r2SCAN with HSE06 band edges run on half-Heusler HfCoSb [F-43m], Se on Sb's site (remark: further charges may be stable) finished: (+/0) donor level above the valence band = 1.44 eV, (+/0) donor level below the conduction band = 0.03 eV
HSE run on monoclinic SrMgP₃O₂N₅ [P2₁/c, monoclinic], C substitutional on N (C_N), Wyckoff 4e, x = 0.32, y = 0.02, z = 0.7 finished: (+/0) donor level above the valence band = 0.50 eV, (+/0) donor level below the conduction band = 5.11 eV, (0/-) acceptor level above the valence band = 2.08 eV, (0/-) acceptor level below the conduction band = 3.54 eV
r2SCAN+rVV10 run on rhombohedral Bi₆TeO₁₂ [R-3, rhombohedral], self-trapped hole polaron finished: energy gain of the trapped state over the delocalized state = 0.26 eV, level energy relative to the VBM (E − E_VBM) = 0.89 eV, lattice distortion energy = 0.63 eV
PBE0 run on monoclinic HfO₂ [P2₁/c, monoclinic], Ta substitutional on Hf paired with an Y substitutional on Hf (Ta_Hf–Y_Hf) finished: pairing energy (Ta_Hf⁺ + Y_Hf⁰ ⇌ (Ta_Hf-Y_Hf)⁺, positive if bound) = 0.13 eV, pairing energy (Ta_Hf⁺ + Y_Hf⁻ ⇌ (Ta_Hf-Y_Hf)⁰, positive if bound) = 0.31 eV, pairing energy (Ta_Hf⁰ + Y_Hf⁻ ⇌ (Ta_Hf-Y_Hf)⁻, positive if bound) = 0.08 eV, pairing energy (Ta_Hf⁻ + Y_Hf⁻ ⇌ (Ta_Hf-Y_Hf)²⁻, positive if bound) = -0.13 eV
r2SCAN with HSE06 band edges run on Hf2ON2 [P1], interstitial N (remark: further charges may be stable) finished: number of unpaired spins in charge state +3 = 0.00, number of unpaired spins in charge state +2 = 1, number of unpaired spins in charge state +1 = 0.00, number of unpaired spins in charge state 0 = 1, number of unpaired spins in charge state -1 = 0.00, number of unpaired spins in charge state -3 = 0.00
r2SCAN+rVV10 run on trigonal InGeTe₃(10-11) slab [P-31m, trigonal], Te termination above In, from the bulk band edges finished: ionization energy = 5.44 eV
HSE run on trigonal ordered Cd₀.₅Zn₀.₅Se(11-20) slab [P3m1, trigonal], CdZnSe₂ termination above CdZnSe₂, from the bulk band edges finished: electron affinity (EA) = 4.33 eV
r²SCAN run on O-form P₂O₅(010) slab, O termination above P, from the bulk band edges finished: electron affinity (EA) = 5.42 eV
r2SCAN+rVV10 run on rhombohedral ordered Hg₀.₈Zn₀.₂Te [R3m, rhombohedral], neutral Te monovacancy (V_Te), Wyckoff position 3a at (0, 0, 0.95), Te-rich limit (remark: ends as Hg on Te's site beside a vacancy of Hg) finished: formation energy E_f = 1.24 eV
r²SCAN run on ullmannite-type BiIrSe(210) slab, half a layer of Ir termination above Bi₂Se₂ finished: surface formation energy = 0.98 J/m2
r²SCAN run on monoclinic RbH₂PO₃(100) slab [P2₁/c, monoclinic], H termination above HO, P (out of RbPO), half a layer of O, RbO (out of RbPO), H and O finished: energy of occupied surface states above the valence band maximum = 0.12 eV, half the trace of the surface stress tensor (tensile positive) = 0.2 N/m
HSE run on tetragonal LiTlS (lithium thallium sulfide) [P4/nmm, tetragonal], S on the Tl site (S_Tl) finished: (+/-) transition level above the valence band = 0.63 eV, (+/-) transition level below the conduction band = 0.87 eV
r²SCAN run on trigonal ordered Mg₀.₅Zn₀.₅O(10-10) slab [P3m1, trigonal], MgO termination above ZnO, from the bulk band edges finished: electron affinity (EA) = 2.89 eV
HSE run on orthorhombic SnO (tin oxide) [Pmn2₁, orthorhombic], C substitutional on O (C_O) (remark: further charges may be stable) finished: (4+/3+) transition level above the valence band = 0.03 eV, (4+/3+) transition level below the conduction band = 2.05 eV, (3+/2+) triple donor level above the valence band = 0.25 eV, (3+/2+) triple donor level below the conduction band = 1.83 eV, (2+/+) double donor level above the valence band = 0.50 eV, (2+/+) double donor level below the conduction band = 1.58 eV
HSE run on rhombohedral MgNi₄O₈ (magnesium nickel oxide) [R-3m, rhombohedral], (01-12) surface, O termination above Ni₂O₂, from the bulk band edges finished: electron affinity (EA) = 5.40 eV
r2SCAN with HSE06 band edges run on BaTa2O6 [P-31m], Dy on Ba's site finished: unpaired electron count excluding 4f shells at charge +1 = 0.00, unpaired electron count excluding 4f shells at charge 0 = 1, unpaired electron count excluding 4f shells at charge -1 = 0.00, unpaired electron count excluding 4f shells at charge -3 = 0.00
r²SCAN run on monoclinic ZnGeAsP(110) slab [Cc, monoclinic], Zn termination above P and, on the other side, As termination above Zn, As and Ge finished: average surface energy of the two slab faces = 0.94 J/m2, azimuthally averaged mean surface stress (tensile > 0) = 1.4 N/m
r2SCAN with HSE06 band edges run on monoclinic TiGe₂O₆ [C2/c, monoclinic], native Ti interstitial (Tiᵢ) (remark: further charges may be stable) finished: 300 K emission peak width (FWHM) for capture of a CBM electron by the +4 charge state = 0.58 eV
r²SCAN run on tetragonal intermetallic Th₂Ag(211) slab [I4/mcm, tetragonal], Ag termination above Th finished: surface formation energy = 1.13 J/m2
HSE run on alpha-Al₂O₃ [R-3c, rhombohedral], Ca substitutional on Al paired with a Ca substitutional on Al (Ca_Al–Ca_Al) (remark: the host may rearrange around Ca_Al–Ca_Al(+1)) finished: pairing energy (Ca_Al⁰ + Ca_Al⁺ ⇌ (Ca_Al-Ca_Al)⁺, positive if bound) = 1.01 eV
r²SCAN run on rhombohedral LaAlO₃, H hopping between interstitial positions, q = +1 finished: Em (3D) = 0.21 eV
r2SCAN+rVV10 run on rhombohedral Sr₈AuN₄ (strontium gold nitride) [R-3m, rhombohedral], (0001) surface, half a layer of Au termination above 4 Sr finished: half the trace of the surface stress tensor (tensile positive) = -0.1 N/m
r2SCAN with HSE06 band edges run on YSeF [P21/m], Eu on Y's site, site 2e at 0.54 0.25 0.37, in the growth that favours it most finished: defect formation energy with EF halfway between the VBM and CBM = 0.33 eV
r²SCAN run on filled skutterudite UFe₄P₁₂(110) slab, 2 P termination above Fe₂P₂ and, on the other side, P termination above 2 P finished: average surface energy of the two slab faces = 1.80 J/m2, azimuthally averaged mean surface stress (tensile > 0) = -0.1 N/m
HSE run on hexagonal RbNiBr₃ (rubidium nickel bromide) [P6₃/mmc, hexagonal], (11-20) surface, half a layer of RbNiBr termination above Br, from the bulk band edges finished: electron affinity (EA) = 2.84 eV
r²SCAN run on orthorhombic CaV₄O₆ (calcium vanadium oxide) [Cmcm, orthorhombic], (001) surface, O termination above V and, on the other side, CaO termination above O finished: average surface energy of the two slab faces = 1.62 J/m2, azimuthally averaged mean surface stress (tensile > 0) = -0.9 N/m
r2SCAN with HSE06 band edges run on monoclinic CaP₂O₆ [Cc, monoclinic], C substitutional on O (C_O), 4a site (0.11, 0.1, 0.54), most favorable growth conditions for the defect finished: defect formation energy with EF halfway between the VBM and CBM = 4.00 eV
r2SCAN+rVV10 run on triclinic KTcH₂F₈ [P-1, triclinic] finished: exfoliation energy (E_exf) = 14.7 meV/Å^2, per-atom exfoliation energy = 43 meV atom⁻¹, exfoliation energy of the unrelaxed monolayer = 32.7 meV/Å^2, single-layer ionization energy (IE) = 7.58 eV
r2SCAN with HSE06 band edges run on Ga3AlP4 [I-42m], C on P's site, in the growth that favours it most finished: formation energy in the 0 charge state with the Fermi level at the valence band maximum = 2.32 eV, formation energy in the -1 charge state with the Fermi level at the valence band maximum = 2.39 eV
DD-RSH-CAM run on cubic Dy₂O₃ (dysprosium oxide) [Ia-3, cubic], Mo at an interstitial site (Moᵢ) (remark: further charges may be stable) finished: zero-phonon line (ZPL) for hole capture at q = +2 = 4.08 eV, relaxation energy for hole capture in charge state +2 = 1.07 eV, ⟨ħω⟩ (h⁺ capture, initial q = +2) = 56 meV, lower bound on the electron–phonon coupling strength (Huang–Rhys S) for hole capture at defect charge +2 = 19.1, classical activation barrier to radiationless hole capture at a centre of charge +2 = 2.12 eV, luminescence peak if a centre of charge +2 captures a hole radiatively = 3.01 eV
r²SCAN run on orthorhombic Zr₃AlN (zirconium aluminum nitride) [Cmcm, orthorhombic], dilute solid solution of cobalt (remark: it replaces Al) finished: ΔH_soln (at solute saturation) = 0.64 eV, volume change = -4.9 Å³ per solute atom, solute magnetic moment = 1.6 Bohr magnetons
r2SCAN with HSE06 band edges run on ZB GaAs, Au substitutional on Ga (Au_Ga) finished: (0/-) acceptor level above the valence band = 0.46 eV, (0/-) acceptor level below the conduction band = 0.90 eV, (-/2-) double acceptor level above the valence band = 0.92 eV, (-/2-) double acceptor level below the conduction band = 0.43 eV [experimental value: GaAs (F-43m): defect level above the valence band 0.4 eV (for Au, acceptor, Hall effect), defect level above the valence band 0.05 eV (for Au, acceptor, Hall effect)]